Computed values

Q: What does HSE06 on r2SCAN geometries give for an O atom (bonded to 2 In, 1 Ga and 1 Zn; 3.74 Å from the defect) at an O vacancy (charge +2; the missing O was bonded to 1 In, 1 Ga and 2 Zn; nearest metals Ga at 2.0 Å, Zn at 2.1 Å, Zn at 2.2 Å, In at 2.4 Å and Ga at 3.5 Å) in a-InGaZnO4 (remark: such values missed their lab check; a learned potential made the glass)?
A: The electric quadrupole coupling constant C_Q of the O-17 nucleus is 2.41 MHz.